Calculated properties

Compound	Symmetry	Functional	Local magnetic moment on Mn [Bohr magnetons]
Mg₁₅Mn	#187	DFT-r2SCAN	4.30